Calculated properties

1. H-covered Si(110), band of the Si-H stretch of SiH bonded to Ge and two Si (2 modes per cell) at the reacting site before the step H* + H* → H2(g) (at two bonded surface atoms (Si-H and Ge-H)), 1.3 nm² cell: r²SCAN+rVV10 mean length of the bonds involved in the stretch 1.494 angstrom, interatomic force constant along the bond axis, from the Cartesian Hessian 15.9 eV/Å²